First-principles data

C₂RhSTi₄ (#187) by r²SCAN → imaginary part of the dielectric constant due to interband transitions at 0.5 eV 74, imaginary part of the dielectric constant due to interband transitions at 0.75 eV 46, imaginary part of the dielectric constant due to interband transitions at 1 eV 31, imaginary part of the dielectric constant due to interband transitions at 1.25 eV 30, imaginary part of the dielectric constant due to interband transitions at 1.5 eV 23, imaginary part of the dielectric constant due to interband transitions at 2 eV 18
2H-NbS2 (P63/mmc) by r²SCAN+rVV10 → imaginary part of the dielectric constant due to interband transitions at 0.5 eV 3.6, imaginary part of the dielectric constant due to interband transitions at 0.75 eV 9.3, imaginary part of the dielectric constant due to interband transitions at 1 eV 10, imaginary part of the dielectric constant due to interband transitions at 1.25 eV 8.9, imaginary part of the dielectric constant due to interband transitions at 1.5 eV 8.6, imaginary part of the dielectric constant due to interband transitions at 2 eV 4.5
Zr3ZnN (Pm-3m) by r²SCAN → imaginary part of the dielectric constant due to interband transitions at 3 eV 18, imaginary part of the dielectric constant due to interband transitions at 5 eV 7.1
Bi₂Ge₂Sc₅ (#64) by r²SCAN → imaginary part of the dielectric constant due to interband transitions at 3 eV 13, imaginary part of the dielectric constant due to interband transitions at 5 eV 10
Pr2Pt3Si5 (Ibam) by r²SCAN → imaginary part of the dielectric constant due to interband transitions at 3 eV 15, imaginary part of the dielectric constant due to interband transitions at 5 eV 9.4
ScMgPdGa (F-43m) by r²SCAN → imaginary part of the dielectric constant due to interband transitions at 0.5 eV 24, imaginary part of the dielectric constant due to interband transitions at 0.75 eV 54, imaginary part of the dielectric constant due to interband transitions at 1 eV 36, imaginary part of the dielectric constant due to interband transitions at 1.25 eV 19, imaginary part of the dielectric constant due to interband transitions at 1.5 eV 10, imaginary part of the dielectric constant due to interband transitions at 2 eV 7.2
RhSc₆Zn₅ (#65) by r²SCAN → imaginary part of the dielectric constant due to interband transitions at 3 eV 11, imaginary part of the dielectric constant due to interband transitions at 5 eV 8.7
m = 4 monophosphate tungsten bronze O₈PW₂ by r²SCAN+U → imaginary part of the dielectric constant due to interband transitions at 0.5 eV 0.64, imaginary part of the dielectric constant due to interband transitions at 0.75 eV 0.30, imaginary part of the dielectric constant due to interband transitions at 1 eV 0.36, imaginary part of the dielectric constant due to interband transitions at 1.25 eV 2.1, imaginary part of the dielectric constant due to interband transitions at 1.5 eV 3.2, imaginary part of the dielectric constant due to interband transitions at 2 eV 2.4
GeSi₂Ta₅ (#140) by r²SCAN → imaginary part of the dielectric constant due to interband transitions at 3 eV 13, imaginary part of the dielectric constant due to interband transitions at 5 eV 13
Au₁₅Ca₂Pd₂ (#166) by r²SCAN → imaginary part of the dielectric constant due to interband transitions at 0.5 eV 43, imaginary part of the dielectric constant due to interband transitions at 0.75 eV 27, imaginary part of the dielectric constant due to interband transitions at 1 eV 20, imaginary part of the dielectric constant due to interband transitions at 1.25 eV 18, imaginary part of the dielectric constant due to interband transitions at 1.5 eV 19, imaginary part of the dielectric constant due to interband transitions at 2 eV 13
Au₁₁LaSn (#12) by r²SCAN → imaginary part of the dielectric constant due to interband transitions at 0.5 eV 97, imaginary part of the dielectric constant due to interband transitions at 0.75 eV 79, imaginary part of the dielectric constant due to interband transitions at 1 eV 53, imaginary part of the dielectric constant due to interband transitions at 1.25 eV 39, imaginary part of the dielectric constant due to interband transitions at 1.5 eV 28, imaginary part of the dielectric constant due to interband transitions at 2 eV 15
Ni₅SiSn (#123) by r²SCAN → imaginary part of the dielectric constant due to interband transitions at 3 eV 9.2, imaginary part of the dielectric constant due to interband transitions at 5 eV 6.7
IrLaP₂Pt (#129) by r²SCAN → imaginary part of the dielectric constant due to interband transitions at 3 eV 11, imaginary part of the dielectric constant due to interband transitions at 5 eV 9.4
Ge₃La₂Si (#69) by r²SCAN → imaginary part of the dielectric constant due to interband transitions at 0.5 eV 70, imaginary part of the dielectric constant due to interband transitions at 0.75 eV 41, imaginary part of the dielectric constant due to interband transitions at 1 eV 30, imaginary part of the dielectric constant due to interband transitions at 1.25 eV 27, imaginary part of the dielectric constant due to interband transitions at 1.5 eV 23, imaginary part of the dielectric constant due to interband transitions at 2 eV 15
NbW2MoS8 (Pmm2) by r²SCAN+rVV10 → imaginary part of the dielectric constant due to interband transitions at 3 eV 14, imaginary part of the dielectric constant due to interband transitions at 5 eV 12
Ge₄IrPd₃Y₂ (#99) by r²SCAN → imaginary part of the dielectric constant due to interband transitions at 3 eV 8.2, imaginary part of the dielectric constant due to interband transitions at 5 eV 7.1
Ca₅CuMg (#123) by r²SCAN → imaginary part of the dielectric constant due to interband transitions at 0.5 eV 61, imaginary part of the dielectric constant due to interband transitions at 0.75 eV 36, imaginary part of the dielectric constant due to interband transitions at 1 eV 32, imaginary part of the dielectric constant due to interband transitions at 1.25 eV 24, imaginary part of the dielectric constant due to interband transitions at 1.5 eV 15, imaginary part of the dielectric constant due to interband transitions at 2 eV 5.8
Sn₂Y (#63) by r²SCAN → imaginary part of the dielectric constant due to interband transitions at 0.5 eV 62, imaginary part of the dielectric constant due to interband transitions at 0.75 eV 47, imaginary part of the dielectric constant due to interband transitions at 1 eV 35, imaginary part of the dielectric constant due to interband transitions at 1.25 eV 25, imaginary part of the dielectric constant due to interband transitions at 1.5 eV 23, imaginary part of the dielectric constant due to interband transitions at 2 eV 17
Cu₂Mg₅Y (#71) by r²SCAN → imaginary part of the dielectric constant due to interband transitions at 0.5 eV 73, imaginary part of the dielectric constant due to interband transitions at 0.75 eV 43, imaginary part of the dielectric constant due to interband transitions at 1 eV 25, imaginary part of the dielectric constant due to interband transitions at 1.25 eV 22, imaginary part of the dielectric constant due to interband transitions at 1.5 eV 17, imaginary part of the dielectric constant due to interband transitions at 2 eV 15
AgGa₈Y₂ (#123) by r²SCAN → imaginary part of the dielectric constant due to interband transitions at 3 eV 14, imaginary part of the dielectric constant due to interband transitions at 5 eV 5.7
Ag₃Sr₄Zn (#25) by r²SCAN → imaginary part of the dielectric constant due to interband transitions at 0.5 eV 71, imaginary part of the dielectric constant due to interband transitions at 0.75 eV 45, imaginary part of the dielectric constant due to interband transitions at 1 eV 27, imaginary part of the dielectric constant due to interband transitions at 1.25 eV 20, imaginary part of the dielectric constant due to interband transitions at 1.5 eV 12, imaginary part of the dielectric constant due to interband transitions at 2 eV 9.2
Mg₂PdSn₂ (#12) by r²SCAN → imaginary part of the dielectric constant due to interband transitions at 0.5 eV 53, imaginary part of the dielectric constant due to interband transitions at 0.75 eV 39, imaginary part of the dielectric constant due to interband transitions at 1 eV 29, imaginary part of the dielectric constant due to interband transitions at 1.25 eV 21, imaginary part of the dielectric constant due to interband transitions at 1.5 eV 20, imaginary part of the dielectric constant due to interband transitions at 2 eV 23
CaPdSc (#129) by r²SCAN → imaginary part of the dielectric constant due to interband transitions at 0.5 eV 34, imaginary part of the dielectric constant due to interband transitions at 0.75 eV 27, imaginary part of the dielectric constant due to interband transitions at 1 eV 21, imaginary part of the dielectric constant due to interband transitions at 1.25 eV 24, imaginary part of the dielectric constant due to interband transitions at 1.5 eV 22, imaginary part of the dielectric constant due to interband transitions at 2 eV 12
IrScSn₂ (#63) by r²SCAN → imaginary part of the dielectric constant due to interband transitions at 3 eV 17, imaginary part of the dielectric constant due to interband transitions at 5 eV 11